First-principles data

nickel bromide (NiBr2), 2D slab, using the NiCl2 cell parameters | DFT (LDA) | magnetic moment: 0.67 Bohr magnetons per atom
In6GaAlN8 (Pm), -1.5% biaxial strain in (001), no Poisson relaxation | GFN1-xTB (tight binding) | strain energy per atom: 4.420 meV atom⁻¹ | average in-plane stress (tensile positive): -2.920 GPa
alpha-quartz silica (P3221), -4.5% isotropic strain within the (0001) plane | DFT-PBE | strain energy per atom: 15.06 meV atom⁻¹ | average in-plane stress (tensile positive): -4.590 GPa
palladium ditelluride (PdTe2), 2D slab, -1% in-plane biaxial strain | HSE06@PBE | IP: 5.58 eV
TaWS4, 2D slab, uniaxially strained by +4.5% along a shortest lattice vector | DFT-PBE | WF: 5.85 eV
InGa (Pm-3m) | RPBE | calculated band gap E_g: 0.00 eV
sodium peroxide (NaO) (P42/mmc) | DFT (LDA) | formation energy from the elements: -0.93 eV per atom [experiment: Na2O2 (P-62m): formation enthalpy = -510.9 kJ/mol, or -1.324 eV/atom (298 K)]
K2AgMnF6 (Fm-3m), using the Rb2AgMnF6 cell parameters | DFT-PBEsol | average nearest-neighbour interatomic distance: 2.203 Å | avg. NN distance at the K site (12 neighbors): 3.036 Å
Ta3WSi8 (C2) | DFT (r2SCAN) | formation energy from the elements: -0.12 eV per atom
In5GaSb6 (C2/m), strained +3.6% in shear between [010] and [001] | DFT-PBE | calculated band gap E_g: 0.00 eV
HfSSe (P3m1) | rev-vdW-DF2 | mean atomic volume: 23.5 Å³ per atom
trigonal tellurium, under uniaxial strain of +0.8% in the [11-20] direction | DFT-PBEsol | mean lateral strain ε_lat: -0.216 %
Sn5C4Ge (P3m1) | rVV10 | mean atomic volume: 19.1 Å³ per atom
GeSi3O8 (C2/m), external pressure of 6 GPa | PBE+D3(BJ) | m_h* (harmonic average over directions): 1.224 m₀
HZO (HfZrO4) (Pc), +2.25% isotropic strain within the (010) plane | GLLB-SC | average electron effective mass: 2.19 m₀
Si2GeO6 (C2), +1.5% isotropic strain within the (001) plane | DFT-PBEsol (remark: doubtful) | m_h* (harmonic average over directions): 3.202 m₀
Zn4S3Se (P3m1) | DFT-PBEsol | mean atomic volume: 20.0 Å³ per atom
Zn2GeSiN4 (P21), under uniaxial strain of -3% in the [100] direction | DFT-PBE | maximum distance from Ge to its first-shell neighbors: 1.868 Å | mean lateral strain ε_lat: 0.748 %
Ba3Sn2TiO9 (P4/mmm) | DFT (r2SCAN) | average electron effective mass: 0.27 m₀
Sc3GaN4 (R-3m), using the Sc3InN4 cell parameters | DFT-PBEsol | static ε_r: 75.2
Mg2SiO4 (Fd-3m), -2.4% uniaxial strain along [110], other dimensions held | DFT-PBEsol | average nearest-neighbour interatomic distance: 1.771 Å | smallest first-neighbour distance of magnesium: 2.032 Å | maximum distance from Mg to its first-shell neighbors: 2.064 Å
zinc pyroarsenate (Zn2As2O7) (C2/m), +1.2% isotropic strain within the (010) plane | PBE+D3(BJ) | m_h* (harmonic average over directions): 1.732 m₀
KNaTa2O6 (P4/mmm), +2.4% isotropic strain within the (110) plane | SevenNet-0 (machine-learned potential) | mean atomic volume: 13.3 Å³ per atom
SnGeO2 (Cm) | DFT (LDA) | m_h* (harmonic average over directions): 1.079 m₀
SiVN2F2 (Pm) | LDA+U | max. atomic spin moment m_s: 1.021 Bohr magnetons
SiGe (P2/c) | DFT-PBE | crystal density: 4.838 g/cm3 | average nearest-neighbour interatomic distance: 2.539 Å | cell parameter a: 2.752 Å | cell parameter along the b axis: 7.135 Å | cell length c: 3.784 Å | interaxial angle β in the conventional cell: 111.5 °
Te2MoO9 (Cmmm) | MS2 | calculated band gap E_g: 0.57 eV
zircon-type scandium phosphate, under uniaxial strain of -0.75% in the [110] direction | DFT-PBEsol | strain energy per atom: 0.218 meV atom⁻¹ | applied uniaxial stress (σ > 0 for tension): -0.846 GPa
LaYNi2S6 (P4/mmm) | PET-MAD-S 1.6 (machine-learned potential) | lowest Γ-point phonon frequency excluding acoustic modes (imaginary reported as negative): -102.0 cm-1
AuInO2 (R-3m) | MACE-MPA-0 (machine-learned potential) | mean atomic volume: 15.6 Å³ per atom
HfGeO4 (I41/a), +3% biaxial strain in the (001) plane | PET-OMAD-S+D3(BJ) (machine-learned potential) | strain energy per atom: 26.43 meV atom⁻¹ | average in-plane stress (tensile positive): 13.50 GPa
TiReS4, 2D slab | DFT-PBE | formation energy from the elements: -0.88 eV per atom